First-principles data

MnNiPd<sub>2</sub> (I4/mmm) was studied in DFT-r2SCAN, where its magnetization M equals 0.0 μB per atom.
Rb2NpBr4F2 (C2/m) was studied in r2SCAN+U, where its magnetization M equals 0.3 μB per atom.
CoPd<sub>2</sub>Sn<sub>4</sub> (R-3m) was studied in DFT-r2SCAN, where its magnetization M equals 0.0 μB per atom.
Rb2CrTiS4 (Fddd) was studied in r2SCAN+rVV10, where its magnetization M equals 0.5 μB per atom.
U<sub>3</sub>Ni<sub>3</sub>Sn<sub>4</sub> (I-43d) was studied in DFT-r2SCAN, where its magnetization M equals 0.0 μB per atom.
NaCu<sub>3</sub>MnSe<sub>4</sub> (P-43m) was studied in DFT-r2SCAN, where its magnetization M equals 0.3 μB per atom.
FeNi<sub>3</sub>Ir<sub>2</sub> (P-1) was studied in DFT-r2SCAN, where its magnetization M equals 0.0 μB per atom.
SrCoPH (P4/nmm) was studied in DFT-r2SCAN, where its magnetization M equals 0.1 μB per atom.
Within r2SCAN+U, KMnO₄Rb₂ (No. 44) is found to have a magnetization M of 0.2 μB per atom.
Within r2SCAN+rVV10, RbPu3I8 (R-3m) is found to have a magnetization M of 1.4 μB per atom.
Within r2SCAN+U, LiFePtO<sub>4</sub> (Imma) is found to have a magnetization M of 0.0 μB per atom.
Bi<sub>2</sub>NiSnO<sub>6</sub> (P2<sub>1</sub>/c) was studied in r2SCAN+U, where its magnetization M equals 0.0 μB per atom.
Na<sub>2</sub>Ba<sub>3</sub>PaS<sub>6</sub> (C2/m) was studied in r2SCAN+rVV10, where its magnetization M equals 0.1 μB per atom.
InAlVCl6 (P-31c) was studied in r2SCAN+U+rVV10, where its magnetization M equals 0.0 μB per atom.
Within DFT-r2SCAN, Cu<sub>6</sub>SnO<sub>8</sub> (Fm-3m) is found to have a magnetization M of 0.0 μB per atom.
FeTiTe<sub>3</sub> (P2<sub>1</sub>/m) was studied in r2SCAN+rVV10, where its magnetization M equals 0.0 μB per atom.
Within DFT-r2SCAN, LiRu<sub>3</sub>O<sub>8</sub> (P2<sub>1</sub>/c) is found to have a magnetization M of 0.0 μB per atom.
Within DFT-r2SCAN, LiAc<sub>2</sub>IrO<sub>6</sub> (P2<sub>1</sub>/c) is found to have a magnetization M of 0.2 μB per atom.
Within r2SCAN+rVV10, CrAt<sub>3</sub> (R-3) is found to have a magnetization M of 0.8 μB per atom.
Rb<sub>3</sub>Sr<sub>2</sub>NpSe<sub>6</sub> (C2/m) was studied in r2SCAN+rVV10, where its magnetization M equals 0.0 μB per atom.
Hf<sub>3</sub>Ni<sub>12</sub>Ga (P4/mmm) was studied in DFT-r2SCAN, where its magnetization M equals 0.0 μB per atom.
Within DFT-r2SCAN, MnPd<sub>14</sub>Te (Amm2) is found to have a magnetization M of 0.1 μB per atom.
Within r2SCAN+rVV10, Rb<sub>2</sub>TaBr<sub>5</sub>Cl (I4mm) is found to have a magnetization M of 0.0 μB per atom.
La6NiCl11 (C2/m) was studied in r2SCAN+rVV10, where its magnetization M equals 0.1 μB per atom.